An O atom (bonded to 2 In and 1 Ga; 3.75 Å from the defect) at an O vacancy holding one H (charge -1; as H on metal; the missing O was bonded to 2 In and 1 Ga; nearest metals In at 2.0 Å, In at 2.1 Å, Ga at 2.1 Å, Zn at 2.7 Å and Zn at 3.2 Å) in amorphous phase of In-Ga-Zn-O with 2:1:1 cation stoichiometry was studied in DFT (r2SCAN) (remark: such values missed their lab check; a learned potential made the glass; it may ionize in a larger cell; metals trap two of the electrons, and in HSE06 such forms are almost never as stable as charge +1), where its C_Q (e²qQ/h) of ¹⁷O equals 5.04 MHz and its EFG asymmetry parameter η equals 0.61.
An O atom (bonded to 1 In and 2 Ga at 1.84 to 2.18 Å) in amorphous phase of In-Ga-Zn-O with 1:2:1 cation stoichiometry (non-defective cell, melt-quench realization 7) was studied in r²SCAN with semicore states (remark: such values missed their lab check; a learned potential made the glass), where its C_Q (e²qQ/h) of ¹⁷O equals 4.78 MHz.
An O atom (bonded to 1 In and 2 Zn at 1.89 to 2.06 Å) in amorphous phase of In-Ga-Zn-O with 3:2:1 cation stoichiometry (non-defective cell, melt-quench realization 3) was studied in r²SCAN with semicore states (remark: such values missed their lab check; a learned potential made the glass), where its C_Q (e²qQ/h) of ¹⁷O equals 6.30 MHz.
Within r²SCAN with semicore states, an O atom (bonded to 3 Ga at 1.82 to 2.15 Å) in amorphous indium-gallium oxide (1:2 In:Ga) (non-defective cell, melt-quench realization 6) (remark: such values missed their lab check; a learned potential made the glass) is found to have a C_Q (e²qQ/h) of ¹⁷O of 5.71 MHz.
Within DFT (r2SCAN), an O atom (bonded to 3 In and 1 Ga; 2.77 Å from the defect) at an O vacancy holding one H (charge +1; as H on metal; the missing O was bonded to 1 In, 1 Ga and 1 Zn; nearest metals Zn at 1.8 Å, In at 2.0 Å, Ga at 2.5 Å, Ga at 3.3 Å and In at 3.7 Å) in InGaZnO$_{4}$ quenched into the amorphous state at 3 K ps⁻¹ (remark: such values missed their lab check; a learned potential made the glass) is found to have a C_Q (e²qQ/h) of ¹⁷O of -1.62 MHz and an EFG asymmetry parameter η of 0.34.
Within DFT (r2SCAN), an O atom (bonded to 1 In and 2 Ga; 3.07 Å from the defect) at interstitial H (charge -1; as a hydroxyl; nearest metals Zn at 2.4 Å, Ga at 2.5 Å, In at 2.6 Å, Zn at 2.7 Å and Zn at 2.7 Å) in amorphous In-Ga-Zn oxide (In:Ga:Zn = 1:4:1) (remark: such values missed their lab check; a learned potential made the glass; it may ionize in a larger cell; metals trap two of the electrons, and in HSE06 such forms are almost never as stable as charge +1) is found to have a C_Q (e²qQ/h) of ¹⁷O of 5.60 MHz and an EFG asymmetry parameter η of 0.22.
Within LAK on r²SCAN geometries, an O atom (neighbours In at 2.06 Å (which has 6 O), In at 2.09 Å (5 O), In at 2.11 Å (6 O); 2.67 Å from the defect) at an O vacancy with one H 3.7 Å away (charge -1; as H on metal; the missing O was bonded to 3 In; the metals nearest to the vacant site are In at 1.9 Å, In at 2.0 Å, In at 2.4 Å, In at 2.7 Å and Zn at 4.0 Å) in amorphous indium-zinc oxide (5:1 In:Zn) (remark: such values missed their lab check; a learned potential made the glass; the structure isn't a minimum in HSE06; it may ionize in a larger cell; metals trap two of the electrons, and in HSE06 such forms are almost never as stable as charge +1) is found to have a C_Q (e²qQ/h) of ¹⁷O of 3.47 MHz and an EFG asymmetry parameter η of 0.64.
Within DFT (r2SCAN), an O atom (bonded to 4 In; 3.63 Å from the defect) at an O vacancy holding two H (charge +2; as one H on metal and a hydroxyl; the missing O was bonded to 4 In; nearest metals In at 2.1 Å, In at 2.1 Å, In at 2.4 Å, In at 2.6 Å and In at 3.5 Å) in non-crystalline In$_{2}$O$_{3}$ (remark: such values missed their lab check; a learned potential made the glass) is found to have a C_Q (e²qQ/h) of ¹⁷O of 4.36 MHz and an EFG asymmetry parameter η of 0.35.
An O atom (bonded to 1 Ga and 2 Zn at 1.87 to 1.99 Å) in amorphous gallium-zinc oxide (1:1 Ga:Zn) (non-defective cell, melt-quench realization 5) was studied in r²SCAN with semicore states (remark: such values missed their lab check; a learned potential made the glass), where its C_Q (e²qQ/h) of ¹⁷O equals -4.37 MHz.
An O atom (bonded to 3 In and 1 Zn; 3.02 Å from the defect) at an O vacancy holding one H (charge +1; as H on metal; the missing O was bonded to 2 In and 2 Ga; nearest metals Ga at 1.9 Å, In at 2.3 Å, Ga at 2.5 Å, In at 2.8 Å and Ga at 3.6 Å) in amorphous phase of In-Ga-Zn-O with 2:3:1 cation stoichiometry was studied in DFT (r2SCAN) (remark: such values missed their lab check; a learned potential made the glass), where its C_Q (e²qQ/h) of ¹⁷O equals -2.83 MHz and its EFG asymmetry parameter η equals 0.14.
Within HSE06 on r²SCAN geometries, an O atom (bonded to 1 In, 1 Ga and 1 Zn; 2.69 Å from the defect) at an O vacancy holding two H (charge +2; as one H on metal and a hydroxyl; the missing O was bonded to 2 In and 2 Zn; nearest metals In at 1.9 Å, Zn at 2.1 Å, Zn at 2.2 Å, Ga at 3.1 Å and In at 3.2 Å) in amorphous In-Ga-Zn oxide (In:Ga:Zn = 1:1:4) (remark: such values missed their lab check; a learned potential made the glass) is found to have a C_Q (e²qQ/h) of ¹⁷O of -3.05 MHz.
Within LAK on r²SCAN geometries, an O atom (bonded to 3 In and 1 Zn; to 1 In and 2 Zn without the defect; 2.65 Å from the defect) at interstitial H (charge -1; as H on metal; nearest metals Zn at 1.7 Å, In at 1.9 Å, Zn at 2.8 Å, Zn at 3.0 Å and Zn at 3.4 Å) in amorphous indium-zinc oxide (2:1 In:Zn) (remark: such values missed their lab check; a learned potential made the glass; usually not the lowest form at this charge; includes a lasting rearrangement of the glass) is found to have a C_Q (e²qQ/h) of ¹⁷O of -2.01 MHz.
An O atom (bonded to 2 In and 2 Zn at 1.94 to 2.14 Å) in amorphous In-Zn oxide (In:Zn = 1:2) (defect-free, quenched sample 3) was studied in r²SCAN with semicore states (remark: such values missed their lab check; a learned potential made the glass), where its C_Q (e²qQ/h) of ¹⁷O equals 2.17 MHz.
An O atom (bonded to 2 In and 1 Ga; 2.76 Å from the defect) at interstitial H (charge -1; as H on metal; nearest metals Zn at 1.7 Å, In at 1.8 Å, Zn at 2.8 Å, Ga at 3.1 Å and In at 3.2 Å) in amorphous phase of In-Ga-Zn-O with 3:1:1 cation stoichiometry was studied in HSE06 on r²SCAN geometries (remark: such values missed their lab check; a learned potential made the glass; usually not the lowest form at this charge), where its C_Q (e²qQ/h) of ¹⁷O equals 5.95 MHz.
An O atom (bonded to 3 In and 1 Ga; 3.71 Å from the defect) at an O vacancy holding one H (charge -1; as H on metal; the missing O was bonded to 2 In and 1 Ga; nearest metals In at 1.6 Å, Ga at 1.8 Å, In at 2.2 Å, In at 3.5 Å and In at 3.5 Å) in amorphous indium-gallium oxide (2:1 In:Ga) was studied in HSE06 on r²SCAN geometries (remark: such values missed their lab check; a learned potential made the glass; it may ionize in a larger cell; metals trap two of the electrons, and in HSE06 such forms are almost never as stable as charge +1), where its C_Q (e²qQ/h) of ¹⁷O equals 1.92 MHz.
Within LAK on r²SCAN geometries, an O atom (bonded to 3 Ga; 3.17 Å from the defect) at an O vacancy (charge 0; the missing O was bonded to 3 In and 1 Ga; nearest metals Ga at 1.5 Å, In at 2.0 Å, In at 2.4 Å, In at 2.5 Å and Ga at 3.5 Å) in amorphous In-Ga oxide (In:Ga = 1:1) (remark: such values missed their lab check; a learned potential made the glass) is found to have a C_Q (e²qQ/h) of ¹⁷O of 3.73 MHz.
Within LAK on r²SCAN geometries, an O atom (bonded to 2 In and 1 Ga; 3.82 Å from the defect) at interstitial H (charge -1; as a hydroxyl; nearest metals Zn at 2.3 Å, In at 2.6 Å, In at 2.6 Å, Zn at 2.9 Å and In at 3.0 Å) in amorphous In-Ga-Zn oxide (In:Ga:Zn = 4:1:1) (remark: such values missed their lab check; a learned potential made the glass; it may ionize in a larger cell; metals trap two of the electrons, and in HSE06 such forms are almost never as stable as charge +1) is found to have a C_Q (e²qQ/h) of ¹⁷O of 3.98 MHz.
An O atom (bonded to 3 Ga; 3.12 Å from the defect) at an O vacancy with one H 2.8 Å away (charge -1; as H on metal; the missing O was bonded to 2 Ga and 1 Zn; the metals nearest to the vacant site are Ga at 1.5 Å, Ga at 1.5 Å, Zn at 2.6 Å, Ga at 3.5 Å and Zn at 3.5 Å) in amorphous gallium-zinc oxide (2:1 Ga:Zn) was studied in DFT (r2SCAN) (remark: such values missed their lab check; a learned potential made the glass; metals trap two of the electrons), where its C_Q (e²qQ/h) of ¹⁷O equals 6.09 MHz and its EFG asymmetry parameter η equals 0.34.
Within DFT (r2SCAN), an O atom (bonded to 2 Ga and 1 Zn; to 3 Ga and 1 Zn without the defect; 2.38 Å from the defect) at an O vacancy (charge +2; the missing O was bonded to 3 Ga; nearest metals Ga at 2.2 Å, Ga at 2.4 Å, Ga at 2.5 Å, Ga at 2.5 Å and Ga at 2.8 Å) in amorphous gallium-zinc oxide (5:1 Ga:Zn) (remark: such values missed their lab check; a learned potential made the glass; includes a lasting rearrangement of the glass; the sign means little, as η is near 1) is found to have a C_Q (e²qQ/h) of ¹⁷O of -4.86 MHz and an EFG asymmetry parameter η of 0.97.
Within HSE06 on r²SCAN geometries, an O atom (bonded to 2 In and 2 Zn; 3.49 Å from the defect) at an O vacancy holding one H (charge -1; as H on metal; the missing O was bonded to 4 In; nearest metals In at 1.8 Å, In at 1.9 Å, In at 2.1 Å, In at 2.8 Å and Ga at 3.7 Å) in amorphous phase of In-Ga-Zn-O with 5:1:3 cation stoichiometry (remark: such values missed their lab check; a learned potential made the glass; it may ionize in a larger cell; metals trap two of the electrons, and in HSE06 such forms are almost never as stable as charge +1) is found to have a C_Q (e²qQ/h) of ¹⁷O of -1.43 MHz.
An O atom (bonded to 1 Ga and 2 Zn; 3.50 Å from the defect) at an O vacancy (charge 0; the missing O was bonded to 1 Ga and 3 Zn; nearest metals Zn at 1.7 Å, Zn at 1.8 Å, Zn at 1.9 Å, Ga at 3.0 Å and Zn at 3.2 Å) in amorphous gallium-zinc oxide (1:2 Ga:Zn) was studied in HSE06 on r²SCAN geometries (remark: such values missed their lab check; a learned potential made the glass; includes a lasting rearrangement of the glass; the sign means little, as η is near 1), where its C_Q (e²qQ/h) of ¹⁷O equals 3.81 MHz.
An O atom (bonded to 3 In and 1 Zn at 1.90 to 2.37 Å) in amorphous phase of In-Ga-Zn-O with 10:1:1 cation stoichiometry (non-defective cell, melt-quench realization 6) was studied in LAK on r²SCAN geometries (remark: such values missed their lab check; a learned potential made the glass), where its C_Q (e²qQ/h) of ¹⁷O equals -2.02 MHz.
Within r²SCAN with semicore states, an O atom (bonded to 3 Ga at 1.88 to 1.89 Å) in non-crystalline Ga$_{2}$O$_{3}$ (non-defective cell, melt-quench realization 8) (remark: such values missed their lab check; a learned potential made the glass) is found to have a C_Q (e²qQ/h) of ¹⁷O of 6.41 MHz.
Within DFT (r2SCAN), an O atom (bonded to 3 In and 1 Zn; 2.71 Å from the defect) at an O vacancy holding two H (charge 0; as two H on metals; the missing O was bonded to 3 In and 1 Zn; nearest metals In at 2.0 Å, Zn at 2.1 Å, In at 2.2 Å, In at 2.3 Å and Zn at 3.6 Å) in amorphous In-Ga-Zn oxide (In:Ga:Zn = 2:1:2) (remark: such values missed their lab check; a learned potential made the glass) is found to have a C_Q (e²qQ/h) of ¹⁷O of -2.49 MHz and an EFG asymmetry parameter η of 0.20.